AuAl2 (gold dialuminide) (Fm-3m, #225), point defect Au(i), most stable open-site configuration found, dumbbells excluded
functional: r²SCAN
relaxation volume (96-site supercell): 10.8 Å³
Bader charge of the interstitial Au atom: -1.52 e

interstitial hydrogen in low-density amorphous InGaZnO4 (5.53 g/cm³), N = 168 atoms, sample 3, E_F − E_CBM = 0, with respect to ½H2
functional: r²SCAN
remark: a learned potential made the glass; not checked against measurements; includes a lasting rearrangement of the glass
formation energy at the most stable site (charge -1, as a hydroxyl beside two trapped electrons): 0.21 eV

neutral Y atom interacting with a neutral Zr atom in vacuum, lowest potential curve found, separated-atom asymptote set to zero
functional: scalar-relativistic ωB97M-V
remark: not checked against measurements
interaction energy (1.3 Å apart): 55.81 eV
interaction energy (1.4 Å apart): 36.05 eV
interaction energy (1.5 Å apart): 22.99 eV
interaction energy (1.6 Å apart): 14.14 eV
interaction energy (1.8 Å apart): 4.422 eV
interaction energy (2 Å apart): 0.700 eV

amorphous InGaZnO_x (In/Ga/Zn molar ratio 3/1/1), Ga atom (bonded to 4 O; 3.23 Å from the defect) at interstitial H (charge -1; as H on metal; nearest metals In at 1.9 Å, In at 1.9 Å, Ga at 2.7 Å, Zn at 3.0 Å and Zn at 3.0 Å)
functional: LAK on r²SCAN geometries
remark: such values missed their lab check; a learned potential made the glass; usually not the lowest form at this charge; includes a lasting rearrangement of the glass
quadrupole coupling C_Q of ⁷¹Ga: -19.6 MHz

Hf0.5Zr0.5O2 (polar orthorhombic Pca2₁) doped with Dy on 18.8% of the cation sublattice and charge-balanced by vacancies on 4.69% of O sites, fully relaxed (zero stress), one Hf13Zr13Dy6O61 SQS realization, single ferroelectric domain, Voigt axes 1 ∥ long lattice vector and 3 ∥ P counted from fluorite
functional: r²SCAN
remark: not checked against measurements; the polar phase is strongly distorted; a more distorted form of the stress-free polar phase is lower
elastic constant C11: 314 GPa
elastic constant C22: 375 GPa
elastic constant C33: 366 GPa
elastic constant C23: 130 GPa
elastic constant C13: 100 GPa
elastic constant C12: 130 GPa

amorphous InGaZnO_x (In/Ga/Zn molar ratio 4/1/1), O atom (bonded to 2 In and 1 Zn; to 3 In and 1 Zn without the defect; 2.65 Å from the defect) at an O vacancy (charge +2; the missing O was bonded to 3 In and 1 Zn; nearest metals In at 2.4 Å, In at 2.6 Å, Zn at 2.6 Å, In at 2.7 Å and In at 3.3 Å)
functional: HSE06 on r²SCAN geometries
remark: such values missed their lab check; a learned potential made the glass
quadrupole coupling C_Q of ¹⁷O: 4.51 MHz

the gas-phase dissociative electron attachment e⁻ + WF5(OiPr) → WF5 + OiPr⁻
functional: PBE0-D3(BJ)//ωB97X-D3(BJ)
remark: not checked against measurements
thermochemical threshold energy at 0 K: 2.31 eV

2×1-reconstructed Ge(001), otherwise H-terminated, reaction Si3H8(g) → SiH(SiH3)2* + H* (dissociative adsorption) at the two atoms of one dimer (bare Ge and bare Ge), surface cell area 2.56 nm²
functional: transition-state theory on rev-vdW-DF2//r²SCAN+rVV10
remark: r2SCAN+rVV10 missed its lab check on barriers
log10 of the rate of crossing the barrier in s⁻¹ (from the gas at 1 Torr, per free site, 300 °C): -0.2
log10 of the rate of crossing the barrier in s⁻¹ (from the gas at 1 Torr, per free site, 400 °C): -0.1
log10 of the rate of crossing the barrier in s⁻¹ (from the gas at 1 Torr, per free site, 500 °C): 0.0
log10 of the rate constant of crossing the barrier in s⁻¹ (from the adsorbed state, 300 °C): 7.4
log10 of the rate constant of crossing the barrier in s⁻¹ (from the adsorbed state, 400 °C): 8.2
log10 of the rate constant of crossing the barrier in s⁻¹ (from the adsorbed state, 500 °C): 8.7